Calculated properties

When C on O's site in monoclinic ZrO2 (P21/c) (on the O site with 4 Zr neighbours at a mean 2.21 Å, net spin 0 μB at charge 0 and 1 μB at charge -1, in a metastable form at charge 0) is calculated with HISS (remark: one charge is never the lowest (negative U); a lower electronic state was found; from an extrapolated curve; such values missed their lab check), the relaxation energy (charge -1, from the geometry of charge 0) is 4.27 eV.

We ran r2SCAN on an oxygen atom occupying an arsenic lattice site in cubic GaAs (net spin 1 μB at charge 0 and 0 μB at charge -1) (remark: one charge is never the lowest (negative U); from an extrapolated curve; such values missed their lab check) and found that its relaxation energy (charge 0, from the geometry of charge -1) is 0.83 eV.

When Bi on Y's site in cubic Y2O3 (Ia-3) (on the Y site with 6 O neighbours at a mean 2.28 Å, net spin 1 μB at charge -3 and 0 μB at charge -4) is calculated with HISS (remark: one charge is never the lowest (negative U); it has rearranged away from the named sites; the same atoms are lower as another defect; such values missed their lab check), the relaxation energy (charge -3, from the geometry of charge -4) is 1.07 eV, the Huang Rhys factor (charge -3, from the geometry of charge -4) is 35, the effective phonon energy (charge -3, along the -3/-4 configuration coordinate) is 25 meV, the relaxation energy (charge -4, from the geometry of charge -3) is 1.17 eV, the Huang Rhys factor (charge -4, from the geometry of charge -3) is 39 and the effective phonon energy (charge -4, along the -3/-4 configuration coordinate) is 25 meV.

When Sr on Hf's site next to a vacancy of O in monoclinic HfO2 (P21/c) (on the O site with 3 Hf neighbours at a mean 2.08 Å, net spin 0 μB at charge +2 and 1 μB at charge +1, in a metastable form at charge +2) is calculated with r2SCAN (remark: may be a broken-symmetry spin state; one charge is never the lowest (negative U); one charge would lose its carrier to a band; such values missed their lab check), the relaxation energy (charge +1, from the geometry of charge +2) is 0.40 eV.

When the arsenic-phosphorus pair ($\mathrm{As_{Si}}$–$\mathrm{P_{C}}$) in 4H-SiC (P6$_3$mc, No. 186) (on the hexagonal site of C and the quasi-cubic site of Si, net spin 1 μB at charge +1 and 0 μB at charge 0) is calculated with HSE06 (remark: one charge is never the lowest (negative U); the same atoms are lower as another defect; such values missed their lab check), the relaxation energy (charge +1, from the geometry of charge 0) is 0.70 eV, the Huang Rhys factor (charge +1, from the geometry of charge 0) is 21, the effective phonon energy (charge +1, along the +1/0 configuration coordinate) is 31 meV, the relaxation energy (charge 0, from the geometry of charge +1) is 0.56 eV, the Huang Rhys factor (charge 0, from the geometry of charge +1) is 15 and the effective phonon energy (charge 0, along the +1/0 configuration coordinate) is 33 meV.

When a phosphorus atom occupying an aluminum lattice site in wurtzite AlN (net spin 1 μB at charge -3 and 0 μB at charge -4) is calculated with DD-r2SCAN (remark: one charge is never the lowest (negative U); an unsure charge correction; such values missed their lab check), the relaxation energy (charge -3, from the geometry of charge -4) is 0.88 eV, the Huang Rhys factor (charge -3, from the geometry of charge -4) is 15, the effective phonon energy (charge -3, along the -3/-4 configuration coordinate) is 52 meV, the relaxation energy (charge -4, from the geometry of charge -3) is 0.94 eV, the Huang Rhys factor (charge -4, from the geometry of charge -3) is 16 and the effective phonon energy (charge -4, along the -3/-4 configuration coordinate) is 53 meV.

When the beryllium-vacancy pair ($\mathrm{Be_{Ga}}$–$\mathrm{Va_{Ga}}$) in wurtzite GaN (net spin 3 μB at charge -1 and 2 μB at charge -2, in a metastable form at charge -2) is calculated with HSE06 (remark: the spin is unsure; such values missed their lab check), the relaxation energy (charge -1, from the geometry of charge -2) is 0.50 eV, the Huang Rhys factor (charge -1, from the geometry of charge -2) is 12, the effective phonon energy (charge -1, along the -1/-2 configuration coordinate) is 34 meV, the relaxation energy (charge -2, from the geometry of charge -1) is 0.50 eV, the Huang Rhys factor (charge -2, from the geometry of charge -1) is 11 and the effective phonon energy (charge -2, along the -1/-2 configuration coordinate) is 36 meV.